Calculated properties

Q: What does r²SCAN+rVV10 give for a shorted capacitor of tetragonal (P4mm) PbZr0.5Ti0.5O3 (001) between VO2-ended SrVO3(001) electrodes (17 cation planes thick, ending in PbO, ordered alloy, cubic perovskite SrVO3 strained to fit the film, abrupt single-domain model, at the interface that the polarization points toward) (remark: not checked against measurements)?
A: The areal density of contacts from the film's O to the electrode's V is 6.3 per nm², the shortest length of contacts from the film's O to the electrode's V is 2.01 Å, the mean length of contacts from the film's O to the electrode's V is 2.07 Å, the areal density of contacts from the film's Pb to the electrode's O is 25.2 per nm², the shortest length of contacts from the film's Pb to the electrode's O is 2.54 Å and the mean length of contacts from the film's Pb to the electrode's O is 2.54 Å.

Q: What does r²SCAN+rVV10 give for a shorted KNbO3-based FeCAP (P4mm phase, (001) orientation) with V(001) electrodes (17 cation planes thick, ending in NbO2, bcc V strained to fit the film, abrupt single-domain model, at the interface that the polarization points toward) (remark: not checked against measurements; the electrode is strained by up to 5.8%)?
A: The areal density of contacts from the film's O to the electrode's V is 12.7 per nm², the shortest length of contacts from the film's O to the electrode's V is 1.96 Å, the mean length of contacts from the film's O to the electrode's V is 1.96 Å, the areal density of contacts from the film's Nb to the electrode's V is 31.7 per nm², the shortest length of contacts from the film's Nb to the electrode's V is 2.77 Å and the mean length of contacts from the film's Nb to the electrode's V is 2.89 Å.

Q: What does r²SCAN+rVV10 give for FE PbTiO3 (tetragonal, P4mm, (001) orientation) contacted on both sides by VN(001) electrodes shorted together (17 cation planes thick, ending in TiO2, rock-salt VN strained to fit the film, abrupt single-domain model, at the interface that the polarization points away from) (remark: not checked against measurements; the electrode is strained by up to 5.3%)?
A: The areal density of contacts from the film's O to the electrode's V is 13.3 per nm², the shortest length of contacts from the film's O to the electrode's V is 2.04 Å, the mean length of contacts from the film's O to the electrode's V is 2.04 Å, the areal density of contacts from the film's Ti to the electrode's N is 6.6 per nm², the shortest length of contacts from the film's Ti to the electrode's N is 2.27 Å and the mean length of contacts from the film's Ti to the electrode's N is 2.27 Å.

Q: What does r²SCAN+rVV10 give for an MFM capacitor at V = 0 (film: Pca21 HfO2 (001), both electrodes: VN (111) with V termination) (8 cation planes thick, rock-salt VN strained to fit the film, abrupt single-domain model, polarization counted from cubic fluorite, at the interface that the polarization points away from) (remark: not checked against measurements)?
A: The areal density of contacts from the film's O to the electrode's V is 22.9 per nm², the shortest length of contacts from the film's O to the electrode's V is 2.00 Å, the mean length of contacts from the film's O to the electrode's V is 2.17 Å, the areal density of contacts from the film's Hf to the electrode's V is 25.5 per nm², the shortest length of contacts from the film's Hf to the electrode's V is 2.84 Å and the mean length of contacts from the film's Hf to the electrode's V is 3.39 Å.

Task: estimate the r²SCAN+rVV10 result for a shorted BaTiO3-based FeCAP (P4mm phase, (001) orientation) with V(001) electrodes (16 cation planes thick, ending in TiO2 below and BaO above, bcc V strained to fit the film, abrupt single-domain model, polarized away from the top interface, reached by spontaneous reversal from the opposite polarity, at the interface that the polarization points toward) (remark: not checked against measurements; the electrode is strained by up to 5.9%).
Answer: areal density of contacts from the film's O to the electrode's V 12.7 per nm², shortest length of contacts from the film's O to the electrode's V 1.93 Å, mean length of contacts from the film's O to the electrode's V 1.93 Å, areal density of contacts from the film's Ti to the electrode's V 31.8 per nm², shortest length of contacts from the film's Ti to the electrode's V 2.76 Å and mean length of contacts from the film's Ti to the electrode's V 2.89 Å

Q: What does r²SCAN+rVV10 give for FE KNbO3 (tetragonal, P4mm, (001) orientation) contacted on both sides by VN(001) electrodes shorted together (17 cation planes thick, ending in NbO2, rock-salt VN strained to fit the film, abrupt single-domain model, at the interface that the polarization points away from) (remark: not checked against measurements)?
A: The areal density of contacts from the film's O to the electrode's V is 12.7 per nm², the shortest length of contacts from the film's O to the electrode's V is 2.16 Å, the mean length of contacts from the film's O to the electrode's V is 2.16 Å, the areal density of contacts from the film's Nb to the electrode's N is 6.3 per nm², the shortest length of contacts from the film's Nb to the electrode's N is 2.24 Å and the mean length of contacts from the film's Nb to the electrode's N is 2.24 Å.